{"formula": "hexagonal strontium molybdenum telluride (SrMo6Te6)", "sg": "P-6", "xc": "r2SCAN+rVV10", "reflectance at a wavelength of 450 nm [%]": 47, "reflectance at a wavelength of 550 nm [%]": 42, "reflectance at a wavelength of 633 nm [%]": 42, "reflectance at a wavelength of 650 nm [%]": 42}
{"formula": "Ba12Ag5In", "sg": "Immm", "xc": "r2SCAN", "Ag–Ag nearest-neighbor distance [Å]": 2.85, "first-neighbor distance r(Ba–Ag) [Å]": 3.41, "first-neighbor distance r(Ba–In) [Å]": 3.77}
{"formula": "Hg2CdTe2Se", "sg": "Cmc21", "xc": "r2SCAN+rVV10", "number of 5p electrons per tellurium atom in filled states": 4.9, "centre of gravity of the occupied Te 5p states with respect to the Fermi energy [eV]": -2.26, "number of 4p electrons per selenium atom in filled states": 5.1, "centre of gravity of the occupied Se 4p states with respect to the Fermi energy [eV]": -2.63}
{"formula": "cubic BaGeF6", "sg": "Fm-3m", "xc": "r2SCAN", "shear elastic modulus [GPa]": 15.7, "E-modulus [GPa]": 42.4, "Poisson's coefficient ν": 0.35, "mass per unit volume [g/cm^3]": 3.18, "incompressibility K [GPa]": 46.1, "universal anisotropy factor AU": 12, "experimental value": "BaGeF6 (R-3m): density 4.56 g/cm³"}
{"formula": "orthorhombic lanthanum zinc gallium germanide (LaZn2GaGe)", "sg": "Imm2", "xc": "r2SCAN", "Ge-4p N(EF) per eV per Ge atom": 0.19}
{"formula": "orthorhombic intermetallic LiSr2Pt2Al", "sg": "Ibam", "xc": "r2SCAN", "computed VBM–CBM gap [eV]": 0.0}
{"formula": "orthorhombic intermetallic IrAg2Zn8", "sg": "Immm", "xc": "r2SCAN", "CIELAB lightness": 79, "colour parameter a*": 2, "colour coordinate b*": -1, "CIELAB chroma C*": 3}
{"formula": "hexagonal gadolinium palladium antimonide (GdPdSb)", "sg": "P6_3mc", "xc": "r2SCAN", "number of 5d electrons per gadolinium atom in filled states": 2.1, "centre of gravity of the occupied Gd 5d states with respect to the Fermi energy [eV]": -3.03, "number of 4f electrons per gadolinium atom in filled states": 7.1, "centre of gravity of the occupied Gd 4f states with respect to the Fermi energy [eV]": -5.91, "number of 4d electrons per palladium atom in filled states": 9.3, "centre of gravity of the occupied Pd 4d states with respect to the Fermi energy [eV]": -3.55}
{"formula": "tetragonal intermetallic Zr2TaPd", "sg": "P4/mmm", "xc": "r2SCAN", "bare intraband plasma frequency ħω_p [eV]": 5.15, "lowest of the three principal unscreened plasma energies [eV]": 4.09, "lowest plasmon energy ħω_pl [eV]": 13.85, "−ε′/ε″ (633 nm)": 0.33, "absorptance averaged over the solar spectrum in the opaque limit [%]": 35, "visible light transmittance of a 10 nm film [%]": 22}
{"formula": "cubic cesium thallium tungsten chloride (Cs2TlWCl6)", "sg": "Fm-3m", "xc": "r2SCAN+U+rVV10 shifted to the HSE06 gap", "direct absorption onset at α = 10 μm⁻¹ [eV]": 3.93, "direct optical absorption coefficient α at λ = 589 nm [per μm]": 0.00, "photovoltaic efficiency limit of a 0.5 μm film from direct optical transitions [%]": 1.8}
{"formula": "hexagonal intermetallic W2Co3Rh3", "sg": "P-6m2", "xc": "r2SCAN", "number of 5d electrons per tungsten atom in filled states": 4.9, "centre of gravity of the occupied W 5d states with respect to the Fermi energy [eV]": -3.34, "number of 3d electrons per cobalt atom in filled states": 7.7, "centre of gravity of the occupied Co 3d states with respect to the Fermi energy [eV]": -2.30, "number of 4d electrons per rhodium atom in filled states": 8.2, "centre of gravity of the occupied Rh 4d states with respect to the Fermi energy [eV]": -3.54}
{"formula": "monoclinic Y4SiTe3", "sg": "P2/c", "xc": "r2SCAN+rVV10", "DOS(EF) (with SOC) [per eV per atom]": 0.36}
{"formula": "monoclinic Y5Te5S2", "sg": "C2/m", "xc": "r2SCAN+rVV10", "centre of gravity of the occupied S 3p states with respect to the Fermi energy [eV]": -4.54}
{"formula": "tetragonal intermetallic Mg2IrAg", "sg": "P4/mmm", "xc": "r2SCAN", "computed Eg^SOC [eV]": 0.00}
{"formula": "orthorhombic intermetallic Zr2Co", "sg": "Immm", "xc": "r2SCAN", "mean Bader basin volume V_Bader of Zr [Å^3]": 18.1, "mean Bader basin volume V_Bader of Co [Å^3]": 20.5}
{"formula": "triclinic C6H8AgIN2", "sg": "P-1", "xc": "HSE06", "computed VBM–CBM gap [eV]": 3.4}